First-principles data

Task: estimate the PBEsol result for a lone Cl ad-atom on Zn(0001) (remark: the same calculation in r2SCAN+rVV10 missed its lab check on barriers).
Answer: hopping diffusion barrier in the easiest direction 0.063 eV

Task: estimate the r2SCAN+rVV10 result for a single F adatom on monolayer 1T-SnS2 (remark: this method missed its lab check on barriers).
Answer: hopping diffusion barrier in the easiest direction 0.487 eV

Task: estimate the PBEsol result for a lone Zn ad-atom on Al(110) (remark: the same calculation in r2SCAN+rVV10 missed its lab check on barriers).
Answer: hopping diffusion barrier in the easiest direction 0.372 eV, hopping diffusion barrier in the second easiest direction 0.733 eV and barrier for exchange with a surface atom 0.403 eV

Task: estimate the r2SCAN+rVV10 result for isolated W_ad on Rh(111) with a 1/4 ML N adlayer (remark: not checked against measurements; the slab's magnetism may be an artefact; the added element's arrangement is assumed).
Answer: hopping diffusion barrier in the easiest direction 1.506 eV

Q: What does r2SCAN+rVV10 give for a lone F ad-atom on Ir(110) (remark: this method missed its lab check on barriers; the program warned about an electronic state; the slab's magnetism may be an artefact)?
A: The hopping diffusion barrier in the easiest direction is 0.202 eV and the hopping diffusion barrier in the second easiest direction is 0.230 eV.

Task: estimate the r2SCAN+rVV10 result for Os/NiSi(010) (single adatom, clean surface, Pnma setting with b shortest) (remark: this method missed its lab check on barriers; the thin slab distorts; the surface is metastable, as it has a lower form).
Answer: hopping diffusion barrier in the easiest direction 1.625 eV

Task: estimate the r2SCAN+rVV10 result for a single Cl adatom on a bare wurtzite ZnO (10$\bar{1}$0) slab (remark: this method missed its lab check on barriers; may depend on the cell and k-mesh).
Answer: hopping diffusion barrier in the easiest direction 0.314 eV and hopping diffusion barrier in the second easiest direction 1.115 eV

Task: estimate the RPBE result for a lone Zr ad-atom on Mo(211) (remark: the same calculation in r2SCAN+rVV10 missed its lab check on barriers).
Answer: hopping diffusion barrier in the easiest direction 0.396 eV, hopping diffusion barrier in the second easiest direction 2.297 eV and barrier for exchange with a surface atom 1.370 eV

Task: estimate the r2SCAN+rVV10 result for a lone Sn ad-atom on W(110) (remark: this method missed its lab check on barriers).
Answer: hopping diffusion barrier in the easiest direction 0.485 eV

Task: estimate the RPBE result for a single Ta atom adsorbed on Ru(0001) at a biaxial strain of −1.5% (remark: not checked against measurements).
Answer: hopping diffusion barrier in the easiest direction 0.500 eV

Q: What does PBEsol give for a lone Fe ad-atom on Pt(111) (remark: the same calculation in r2SCAN+rVV10 missed its lab check on barriers)?
A: The hopping diffusion barrier in the easiest direction is 0.225 eV.

Task: estimate the PBEsol result for an individual silver adatom on the surface of monolayer 1T-HfS$_{2}$ (remark: the same calculation in r2SCAN+rVV10 missed its lab check on barriers).
Answer: hopping diffusion barrier in the easiest direction 0.200 eV

Task: estimate the HSE06//r2SCAN+rVV10 result for a single Ti adatom on monolayer h-BN under 3% of biaxial tension (remark: the same calculation in r2SCAN+rVV10 missed its lab check on barriers).
Answer: hopping diffusion barrier in the easiest direction 0.223 eV

Task: estimate the HSE06//r2SCAN+rVV10 result for an isolated Co adatom on single-layer MoSe$_{2}$ (remark: the same calculation in r2SCAN+rVV10 missed its lab check on barriers; assumes that the spin changes freely along the path).
Answer: hopping diffusion barrier in the easiest direction 0.125 eV

Task: estimate the rev-vdW-DF2 result for a single adsorbed Mg atom on θ-TaN(0001) bearing a full NH layer at the next N positions (remark: the same calculation in r2SCAN+rVV10 missed its lab check on barriers; an idealized termination).
Answer: hopping diffusion barrier in the easiest direction 0.629 eV

Task: estimate the RPBE result for a single B adatom on Ag(100) (remark: the same calculation in r2SCAN+rVV10 missed its lab check on barriers; the saddle lies beneath the surface).
Answer: hopping diffusion barrier in the easiest direction 0.786 eV

Q: What does RPBE give for a single Ag atom adsorbed on Ti(0001) at a biaxial strain of −3% (remark: not checked against measurements; a barrier under about 0.01 eV isn't resolved; the program warned about an electronic state; the clean slab's structure differs between functionals)?
A: The hopping diffusion barrier in the easiest direction is 0.005 eV.

Q: What does r2SCAN+rVV10 give for a lone W ad-atom on Zr(0001) (remark: this method missed its lab check on barriers; functionals disagree on its spin; the slab's magnetism may be an artefact)?
A: The hopping diffusion barrier in the easiest direction is 0.245 eV.

Q: What does PBEsol give for a lone Os ad-atom on Au(111) (remark: the same calculation in r2SCAN+rVV10 missed its lab check on barriers)?
A: The hopping diffusion barrier in the easiest direction is 0.113 eV and the barrier for exchange with a surface atom is 0.633 eV.